First-principles data

formula	symmetry	system	theory	remark	ionization potential [eV]
MgMnBi2S4Br2(010)	C2/m, no. 12	slab thickness = 7.8 Å	HSE	not the ground state	6.30
Ba4SbBr5	C2/m	(110) surface, 4.7 Å film	DFT-LDA	-	4.20
double perovskite Sr2ScNbO6(010)	P2_1/c, no. 14	slab thickness = 5.7 Å	optPBE-vdW	-	5.09
Pb3Sn2S3Se2(110)	I4mm, no. 107	slab thickness = 11.8 Å	GGA-PBEsol	-	4.23